Within HSE06, the Ag4 La5(010) surface (space group C2/m, #12) (8.0 Å slab) is found to have a theoretical electronic band gap of 0.00 eV.

ErPd2Sn (space group Fm-3m) was studied in HSE06, where its theoretical electronic band gap equals 0.00 eV. Experiment gives it a band gap of 0 eV (a metal, no gap).